DFT (r2SCAN) gives interstitial C at the asymmetric 22° grain boundary (10 -9 -1 7)/(5 -11 6 7) in hcp Ru (site ranked 20 of 101 from the most stable by a learned potential, 0.84 solute atoms per nm²) a shortest C-Ru contact of 1.96 Å, a Bader charge on the carbon solute of -0.81 e and a carbon solute atomic volume from Voronoi tessellation of 9.8 Å^3. DFT (r2SCAN) predicts that the C interstitial at the Σ5 (210)[001] symmetric tilt GB of CsCl-structured RuAl (2.51 solute atoms per nm²) has a shortest C-Ru contact of 1.92 Å, a shortest C-Al contact of 2.37 Å and a normal expansion relative to the clean grain boundary of 0.17 Å.